Calculated properties

BaAu4Sb2 (space group No. 166)
functional: PET-MAD-S 1.6 (machine-learned potential)
lowest zone-centre optic mode frequency (negative when imaginary): -31.23 cm-1

Ta2MnFeIr2Al2 (space group No. 115)
functional: DFT-PBEsol
lowest zone-centre optic mode frequency (negative when imaginary): 108.5 cm-1

C34H20F4O2 (space group No. 2), at 4.5 GPa
functional: r2SCAN+D3(BJ)
lowest zone-centre optic mode frequency (negative when imaginary): 72.26 cm-1

Pb3TaZr2O9 (space group P-3m1)
functional: MACE-MPA-0 (machine-learned potential)
lowest zone-centre optic mode frequency (negative when imaginary): -82.63 cm-1

Ni7Cu2 (space group No. 162)
functional: PET-OMat-S (machine-learned potential)
lowest zone-centre optic mode frequency (negative when imaginary): 119.6 cm-1

Sr2TeI2 (space group No. 164)
functional: PET-OMat-S+D3(BJ) (machine-learned potential)
lowest zone-centre optic mode frequency (negative when imaginary): 45.73 cm-1

Pd2PtCd2S8 (space group No. 12)
functional: SevenNet-l3i5 (machine-learned potential)
lowest zone-centre optic mode frequency (negative when imaginary): 30.01 cm-1

dolomite CaMgC2O6, +1.6% uniaxial strain along [11-20]
functional: DFT-r2SCAN
lowest zone-centre optic mode frequency (negative when imaginary): 150.1 cm-1
mean electronic dielectric constant ε_∞: 2.655
long-wavelength index of refraction (isotropic average): 1.629
measured: unstrained CaMgC2O6 (dolomite, R-3): refractive index 1.626 (single crystal, at 589 nm, mean of the principal indices)

NiSeTe (space group No. 198)
functional: DFT-PBEsol
lowest zone-centre optic mode frequency (negative when imaginary): 83.52 cm-1
reflectivity at 589 nm: 65.02 %
RI at 589 nm: 2.794
extinction coefficient k at 589 nm: 4.190
RI at 193 nm: 1.685
extinction coefficient k at 193 nm: 1.689

Rb2Li2ZrS4 (space group C222)
functional: PET-MAD-S 1.6+D3(BJ) (machine-learned potential)
lowest zone-centre optic mode frequency (negative when imaginary): 31.68 cm-1

Ca2NCl (space group No. 166)
functional: DFT-PBEsol
lowest zone-centre optic mode frequency (negative when imaginary): 129.7 cm-1

VMo2 (space group P21/m)
functional: PET-OMat-S (machine-learned potential)
lowest zone-centre optic mode frequency (negative when imaginary): 135.0 cm-1

Zr3IrCo2 (space group No. 164)
functional: SevenNet-l3i5 (machine-learned potential)
remark: not the ground state
lowest zone-centre optic mode frequency (negative when imaginary): -55.75 cm-1

beta-InSe, +1% uniaxial strain along [0001]
functional: rVV10
lowest zone-centre optic mode frequency (negative when imaginary): 15.10 cm-1

Mg2Hg2SSe3 (space group No. 160)
functional: PET-OMat-S (machine-learned potential)
lowest zone-centre optic mode frequency (negative when imaginary): 20.91 cm-1

C4H3BrN2 (space group No. 14), at 2 GPa
functional: r2SCAN+D3(BJ)
lowest zone-centre optic mode frequency (negative when imaginary): 31.62 cm-1